{"compound": "ordered K0.5Na0.25Li0.25AuS", "space_group": "Imm2", "method": "DFT-PBE", "remark": "doubtful", "electron band mass [m0]": 1.55}
{"compound": "ordered Cs0.5K0.5HF2", "space_group": "I422", "method": "PBE+D3", "electron band mass [m0]": 0.54}
{"compound": "SiGe3S4Se4", "space_group": "P1", "method": "DFT-PBEsol", "electron band mass [m0]": 0.53}
{"compound": "ordered In0.6Al0.4As0.8Sb0.2", "space_group": "Cm", "method": "optB88-vdW", "remark": "doubtful: the gap is so narrow that the bands may be inverted", "electron band mass [m0]": 0.03}
{"compound": "3R-MoS2", "system": "2D form, 1 layer thick", "method": "DFT (LDA)", "electron band mass [m0]": 0.46}
{"compound": "ordered Ga0.8Al0.2P", "space_group": "I-4m2", "method": "DFT-PBE", "electron band mass [m0]": 0.36}
{"compound": "ordered InSe0.5S0.5", "space_group": "P-3m1", "method": "LDA (VWN)", "electron band mass [m0]": 0.07}
{"compound": "Pb2SeSO6", "space_group": "Pm", "method": "DFT-PBEsol", "electron band mass [m0]": 0.56}
{"compound": "MgZn2Cd3O6", "space_group": "Cm", "method": "DFT-r2SCAN", "electron band mass [m0]": 0.16}
{"compound": "1T-SnSSe", "system": "2D form, 2 ML", "method": "r2SCAN+rVV10", "electron band mass [m0]": 0.34}
{"compound": "ordered In0.25Al0.375Ga0.375As", "space_group": "C2", "method": "SCAN", "electron band mass [m0]": 0.07}
{"compound": "SnPtS2Se2", "space_group": "Pm", "method": "GLLB-SC", "remark": "doubtful", "electron band mass [m0]": 0.73}
{"compound": "ordered In0.4Ga0.6P0.4As0.6", "space_group": "Cm", "method": "LAK", "electron band mass [m0]": 0.09}
{"compound": "WMoO6", "space_group": "Pm", "method": "DFT (LDA)", "remark": "doubtful", "electron band mass [m0]": 0.81}
{"compound": "MgZn2Si3N6", "space_group": "Cm", "method": "PBE+D3(BJ)", "electron band mass [m0]": 0.25}
{"compound": "Y3In2Ga2AlN8", "space_group": "C222", "method": "DFT-PBEsol", "electron band mass [m0]": 0.19}
{"compound": "Ba2Ca2HfTi3O12", "space_group": "P-4", "method": "DFT (LDA)", "remark": "doubtful", "electron band mass [m0]": 0.69}
{"compound": "ordered Mg0.8Zn0.2O", "space_group": "Immm", "method": "PBE+D4+U", "electron band mass [m0]": 0.33}
{"compound": "PbSb2Te4", "system": "2D form", "method": "LAK", "electron band mass [m0]": 0.12}
{"compound": "GeBi2S2Te2", "space_group": "R3m", "method": "rVV10", "electron band mass [m0]": 0.21}
{"compound": "KRbSn2O3", "space_group": "R-3m", "method": "DFT-PBEsol", "electron band mass [m0]": 0.27}
{"compound": "Sn3ZnO4", "space_group": "Pmm2", "method": "PBE+D3(BJ)", "electron band mass [m0]": 0.49}
{"compound": "ScAl2InN4", "space_group": "Pmmm", "method": "DFT-r2SCAN", "remark": "doubtful", "electron band mass [m0]": 0.34}
{"compound": "CaNi2O4", "space_group": "I4_1/a", "method": "DFT-r2SCAN", "remark": "doubtful", "electron band mass [m0]": 3.43}